First-principles data

Calculations on CdCu$_{2}$S$_{3}$SeSi (Cm, No. 8) with HSE06 hybrid DFT yield a theoretical lowest direct bandgap of 2.14 eV and a theoretical SOC-corrected band gap of 2.12 eV. Calculations on Ge$_{3}$Se$_{2}$Te (P3m1, No. 156) with HSE06 hybrid DFT yield a theoretical lowest direct bandgap of 0.82 eV. With HSE06 hybrid DFT, we obtain for ZnRh2Se4 (Fd-3m) a theoretical lowest direct bandgap of 1.50 eV. Calculations on PbTiTeO6 (Pna21) with HSE06 hybrid DFT yield a theoretical lowest direct bandgap of 3.07 eV. With r2SCAN meta-GGA, we obtain for In$_{2}$Nb$_{4}$O$_{11}$ (R$\bar{3}$c, No. 167) a theoretical lowest direct bandgap of 0.81 eV. With r2SCANh, we obtain for HgZnS2 (I-42d) a theoretical lowest direct bandgap of 1.58 eV, a theoretical SOC-corrected band gap of 1.57 eV, a density ρ of 6.11 g cm⁻³ and an E$_{hull}$ (compound itself excluded from the hull) of 19 meV/atom. When O2Ti (Pbcn) is measured, the density is 4.37 g/cm³ (srilankite). When O2Ti (anatase, I41/amd) is measured, the smallest direct gap is 3.5 eV. Calculations on O$_{2}$Ti-II (Pbcn, No. 60) with HSE06+D3 yield a theoretical lowest direct bandgap of 4.35 eV and a density ρ of 4.46 g cm⁻³. Calculations on CdNi$_{2}$O$_{8}$Pt$_{2}$Zn (C222$_{1}$, No. 20) with r2SCAN+U yield a theoretical lowest direct bandgap of 2.10 eV and a theoretical SOC-corrected band gap of 1.98 eV.